formula	case	method	remark	quadrupole coupling C_Q of ⁶⁷Zn [MHz]
low-density non-crystalline InGaZnO4 (mass density 5.24 g/cm³)	Zn atom (bonded to 5 O; 3.36 Å from the defect) at interstitial H (charge -1; as a hydroxyl; nearest metals Zn at 2.5 Å, In at 2.7 Å, In at 2.7 Å, Zn at 3.1 Å and In at 3.3 Å)	LAK on r2SCAN geometries	such values missed their lab check; a learned potential made the glass; it may ionize in a larger cell; metals trap two of the electrons, and in HSE06 such forms are almost never as stable as charge +1; includes a lasting rearrangement of the glass	-15.8